formula  symmetry  method  remark  formation enthalpy [eV per atom]
BaZnOS  P63mc  HSE06  -  -1.90
hexagonal Y₃AuNiCuAl₃  P6̄  MS2  doubtful: it includes the strain energy of another functional's geometry  -0.64
tetragonal HfCu₂Si₂  I4/mmm  LDA  doubtful: it includes the strain energy of another functional's geometry  -0.44
tetragonal LuInOSe₂  P4/nmm  r²SCAN  -  -1.95